single Ag adatom at an A step (with a square microfacet) of Re(0001) by RPBE (remark: the same calculation in r2SCAN+rVV10 missed its lab check on barriers) => hopping activation energy on the upper side of the step, on the terrace 0.086 eV, activation energy for adatom hopping along the foot of the step 0.276 eV, E_a for step descent by hopping (initial state at the upper step edge) 0.199 eV, step-edge (Ehrlich–Schwoebel) barrier for interlayer hopping, descent saddle minus terrace saddle 0.110 eV
single tantalum adatom at a close-packed step of Rh(100) by PBEsol (remark: the same calculation in r2SCAN+rVV10 missed its lab check on barriers) => hopping activation energy on the upper side of the step, on the terrace 1.401 eV, activation energy for adatom hopping along the foot of the step 0.893 eV, E_a for step descent by hopping (initial state at the upper step edge) 2.089 eV, step-edge (Ehrlich–Schwoebel) barrier for interlayer hopping, descent saddle minus terrace saddle 0.989 eV, descent saddle-point energy for the exchange mechanism, relative to the upper-edge adsorption site 0.797 eV, Ehrlich–Schwoebel barrier for exchange (step-descent saddle energy minus terrace saddle energy) -0.303 eV
a single Al adatom at a B step (with a triangular microfacet), with Bi in every second site of its edge, of Al(111) by PBEsol (remark: the same calculation in r2SCAN+rVV10 missed its lab check on barriers; it may sink or react before it hops; the added element's arrangement is assumed) => hopping activation energy on the upper side of the step, on the terrace 0.089 eV
a single Au adatom at an A step (with a square microfacet) of Ti(0001) by r2SCAN+rVV10 (remark: this method missed its lab check on barriers) => hopping activation energy on the upper side of the step, on the terrace 0.088 eV, activation energy for adatom hopping along the foot of the step 0.291 eV, E_a for step descent by hopping (initial state at the upper step edge) 0.528 eV, step-edge (Ehrlich–Schwoebel) barrier for interlayer hopping, descent saddle minus terrace saddle 0.484 eV, descent saddle-point energy for the exchange mechanism, relative to the upper-edge adsorption site 0.230 eV, Ehrlich–Schwoebel barrier for exchange (step-descent saddle energy minus terrace saddle energy) 0.186 eV